First-principles data

With r2SCAN, we obtain for Ga3P2As [I-4m2] (in the unit cell of In3P2As) a GH of 29.76 GPa, a Young's modulus E in the Hill approximation of 60.33 GPa, an elastic stiffness coefficient c11 of 68.72 GPa, an elastic stiffness coefficient c12 of -5.07 GPa, an elastic stiffness coefficient c13 of -0.83 GPa and an elastic stiffness coefficient c33 of 62.06 GPa. Calculations on PtCu [P4/mmm] with r2SCAN yield a mean density of states in a window of roughly ±0.2 eV centred on EF of 0.827 states/eV per atom. With SevenNet-l3i5+D3(BJ) (machine-learned potential), we obtain for PbZrBa2O6 [P4/mmm] a B0 of 132 GPa. Calculations on AlIn2N3 [Cmc2_1] with HSE06@PBE yield a calculated lowest direct band-gap energy E_dir of 1.741 eV. Calculations on Ni2Pt5Sc4Ge2 [Pbam] with PBE yield a net magnetic moment μ of 0.00 μB per atom. With r2SCAN, we obtain for CsLaCrO4 [P4/nmm] a maximum spin magnetic moment on a single atom of 2.070 Bohr magnetons. Calculations on ZnMgO2 [Ama2] with PBE yield a ΔEf of -2.03 eV per atom. With PBE+D3(BJ), we obtain for HfTiCl8 [P2] (+3% uniaxial strain along [001]) a d_max from Cl to its first coordination shell of 2.642 Å and an average strain perpendicular to the loading direction of -0.763 %. With PBEsol, we obtain for BaSrZr2O6 [Amm2] a unit-cell parameter a of 8.318 Å, a cell length b of 5.884 Å, a cell parameter along the c axis of 5.898 Å, a density of 5.792 g/cm³, an average nearest-neighbor distance of 2.213 Å and a shortest interatomic distance involving Zr of 2.056 Å. With revPBE, we obtain for AlMoCo6 [P-6m2] (+1.6% biaxial strain in the (11-20) plane) a net magnetic moment μ of 0.63 μB per atom. Calculations on Ga2PAs [Ima2] with r2SCAN (remark: doubtful: it includes the strain energy of another functional's geometry) yield a ΔEf of -0.47 eV per atom. With SevenNet-l3i5 (machine-learned potential), we obtain for V2HgCdO7 [C2] a lowest q = 0 optical phonon frequency ν_opt (minus sign if imaginary) of 20.42 cm⁻¹. Calculations on SnZrPb2O6 [I4/m] with PBEsol yield a mean atomic volume of 13.6 Å³/atom. Calculations on B1 lithium fluoride with PBEsol yield an average electron effective mass of 0.89 m_0. With r2SCAN, we obtain for cubic lead(II) titanate [Pm-3m] (starting from the Pm-3m structure) an energy relative to the P4mm phase of 21.85 meV per atom. Calculations on Ge5C [Imm2] with GFN1-xTB (tight binding) yield a mean atomic volume of 20.0 Å³/atom.